Simulation summary

reaction Ru(dmbd)(CO)3* → Ru(CH3C(CH)C(CH2)CH3)(CO)3* + H* on Ru(10-15) precovered with 1.2 dmbd per nm², 1.69 nm² cell, dmbd: 2,3-dimethylbutadiene | RPBE//rev-vdW-DF2 (remark: an adsorbed state may be short-lived) | intrinsic activation energy of the surface step, from the adsorbed reactant: 0.88 eV
elementary step NiHCl* + * → NiCl* + H* on NiAl(100) with Al termination | rev-vdW-DF2 (remark: this method missed its lab check) | intrinsic activation energy of the surface step, from the adsorbed reactant: 0.63 eV
H loss from adsorbed NH3 to give NH2* and H* on Mo(321) after preadsorption of 2.4 C5H5 per nm², 1.67 nm² cell | RPBE//rev-vdW-DF2 (remark: the layer has a lower arrangement that the search missed) | intrinsic activation energy of the surface step, from the adsorbed reactant: 0.77 eV
elementary step Al(CH3)BrCl* → Al(CH3)Cl* + Br* on D0₂₃-type ZrAl3(110) with Al termination | RPBE//rev-vdW-DF2 | intrinsic activation energy of the surface step, from the adsorbed reactant: 0.05 eV | apparent activation energy relative to the gas-phase reactant: -1.09 eV
the reaction Ti(CH2)(CH3)Cp2* → Ti(CH3)Cp2* + CH2* on Si/Ti-terminated C54-TiSi2(131) (axes a < b < c) | rev-vdW-DF2 (remark: this method missed its lab check; an adsorbate's ring lies on the surface, and has nearly left its metal; a lower path, on which other bonds change too, may exist) | intrinsic activation energy of the surface step, from the adsorbed reactant: 1.00 eV
step cyclo[CH(SiH3)CHCHCHCH]* → (C5H5)* + SiH3* on Mo/Si-terminated tetragonal MoSi2(110) | optB88-vdW//rev-vdW-DF2 (remark: the same calculation in rev-vdW-DF2 missed its lab check; the barrier may be far too high, as the path may not begin at the reactant's lowest pose) | intrinsic activation energy of the surface step, from the adsorbed reactant: 1.15 eV | apparent activation energy relative to the gas-phase reactant: -1.09 eV
surface reaction N2H4(ads) → 2 NH2(ads) on Ir(111) with PF3 preadsorbed at a coverage of 2.9 nm⁻², 1.03 nm² cell | r2SCAN+rVV10//rev-vdW-DF2 (remark: the same calculation in rev-vdW-DF2 missed its lab check on clean surfaces' barriers; the barrier may be too low, as DFT didn't follow the whole path) | intrinsic activation energy of the surface step, from the adsorbed reactant: 0.38 eV | reverse reaction barrier with respect to separately adsorbed products: 1.50 eV | ΔETS relative to the clean surface (gas-phase reference for both): 0.06 eV
reaction W((CH3)3CN)2(N(CH3)2)2* → W((CH3)3CN)(N(CH3)2)2* + (CH3)3CN* on Si-terminated tetragonal WSi2(112) | optB88-vdW//rev-vdW-DF2 (remark: the same calculation in rev-vdW-DF2 missed its lab check) | intrinsic activation energy of the surface step, from the adsorbed reactant: 2.07 eV
cyclo[CH2CH2CH2CH2CHCH]_ads → cyclo[CH2CH2CH2CHCHCH]_ads + H_ads at the Al/Ru-terminated RuAl(110) surface | RPBE//rev-vdW-DF2 | intrinsic activation energy of the surface step, from the adsorbed reactant: 0.30 eV | apparent activation energy relative to the gas-phase reactant: 0.26 eV
the reaction SiHCl3* → SiHCl2* + Cl* on Si-terminated ZrSi2(021) (axes c < a < b) | RPBE//rev-vdW-DF2 (remark: the saddle is mainly another motion than the bond's breaking; the reactant is unbound in this method, so this means little) | intrinsic activation energy of the surface step, from the adsorbed reactant: 0.54 eV
the reaction W(CO)3* → W(CO)2* + CO* on W(110) | RPBE//rev-vdW-DF2 (remark: only an estimate, as no saddle converged) | intrinsic activation energy of the surface step, from the adsorbed reactant: 0.38 eV
reaction CH3OH* → CH3* + OH* on Rh(211) precovered with 1.7 (MeCp) per nm², 1.78 nm² cell | r2SCAN+rVV10//rev-vdW-DF2 (remark: the same calculation in rev-vdW-DF2 missed its lab check on clean surfaces' barriers; the layer has a lower arrangement that the search missed; a lower path, on which other bonds change too, may exist; the slab's lower magnetic state isn't used) | intrinsic activation energy of the surface step, from the adsorbed reactant: 1.64 eV | reverse reaction barrier with respect to separately adsorbed products: 2.78 eV | apparent activation energy relative to the gas-phase reactant: 0.69 eV
I2* → 2 I* on Ni/Si-terminated NiSi(111) with 13.0 O atoms per nm² preadsorbed, 1.16 nm² cell | rev-vdW-DF2 (remark: this method missed its lab check on clean surfaces' barriers; the surface itself rearranges; the layer rearranges into a lower form than its reference; an adsorbed state may be short-lived; the layer has a lower arrangement that the search missed; counts from the reactant's rearranged layer; the top may be too high, as its layer is in a higher form than the reactant's; may include a further rebuilding of the surface; only an estimate, as no saddle converged) | intrinsic activation energy of the surface step, from the adsorbed reactant: 0.19 eV
CHNH* → CNH* + H* on Al/Cu-terminated θ-CuAl2(101) | RPBE//rev-vdW-DF2 | intrinsic activation energy of the surface step, from the adsorbed reactant: 1.73 eV
the reaction Al(CH3CH(CH2)CH3)3Cl* → Al(CH3CH(CH2)CH3)3* + Cl* on Al/Ir-terminated IrAl(110) | rev-vdW-DF2 (remark: this method missed its lab check; a bond is so stretched that an adsorbate may be little more than its pieces; the saddle has no imaginary mode on a rigid slab; the barrier may be too low, as DFT didn't follow the whole path) | intrinsic activation energy of the surface step, from the adsorbed reactant: 0.55 eV
formation of SiCl2SiCl3* and Cl* from Si2Cl6* on the Co/Si-terminated CoSi(100) slab with Co preadsorbed at an areal density of 20.5 nm⁻², 1.17 nm² cell | optB88-vdW//rev-vdW-DF2 (remark: the same calculation in rev-vdW-DF2 missed its lab check on clean surfaces' barriers; it may split as it lands; further bonds break past the saddle) | intrinsic activation energy of the surface step, from the adsorbed reactant: 0.16 eV
reaction CHCHC* → CHC* + CH* on Ru/Si-terminated CsCl-type RuSi(110) precovered with 14.4 Si per nm², 0.97 nm² cell | RPBE//rev-vdW-DF2 (remark: the barrier may be far too high, as the path may not begin at the reactant's lowest pose; the surface itself rearranges) | intrinsic activation energy of the surface step, from the adsorbed reactant: 2.10 eV | ΔETS relative to the clean surface (gas-phase reference for both): 0.14 eV
SiH3Cl* → SiH2Cl* + H* over Si-terminated TaSi2(10-12) in the presence of 7.9 CH3 per nm², 1.53 nm² cell | RPBE//rev-vdW-DF2 (remark: the surface itself rearranges; an adsorbed state may be short-lived; it may split as it lands; the layer has a lower arrangement that the search missed; the reactant is unbound in this method, so this means little) | intrinsic activation energy of the surface step, from the adsorbed reactant: 0.08 eV
splitting of surface-bound Ta(CH3)3(NH2)Cl2 into surface-bound Ta(CH3)3Cl2 and NH2 on the nitrogen-terminated (10-11) face of the epsilon phase of TaN | rev-vdW-DF2 (remark: this method missed its lab check; a bond is so stretched that an adsorbate may be little more than its pieces; a pose with a barely broken bond is lower; the barrier may be too low, as DFT didn't follow the whole path) | intrinsic activation energy of the surface step, from the adsorbed reactant: 0.11 eV
the reaction Hf(NH2)Cl2* → Hf(HCl)(NH)Cl* on Hf/N-terminated HfN(100) | r2SCAN+rVV10//rev-vdW-DF2 (remark: the same calculation in rev-vdW-DF2 missed its lab check; the path's real top is probably higher; only an estimate, as no saddle converged) | intrinsic activation energy of the surface step, from the adsorbed reactant: 2.41 eV
Si2H6* → SiH3SiH2* + H* over Si-terminated NbSi2(10-12) in the presence of 7.8 CH3 per nm², 1.53 nm² cell | RPBE//rev-vdW-DF2 (remark: the surface itself rearranges; an adsorbed state may be short-lived; it may split as it lands; the layer rearranges into a higher form than its reference, and a lower one may exist; may include a further rebuilding of the surface; only an estimate, as no saddle converged; the reactant is unbound in this method, so this means little) | intrinsic activation energy of the surface step, from the adsorbed reactant: 0.93 eV
C2H5(ads) → CH3CH(ads) + H(ads) on Al/Cu-terminated η2-CuAl(001) in the b < c < a axis setting | r2SCAN+rVV10//rev-vdW-DF2 (remark: the same calculation in rev-vdW-DF2 missed its lab check) | intrinsic activation energy of the surface step, from the adsorbed reactant: 1.84 eV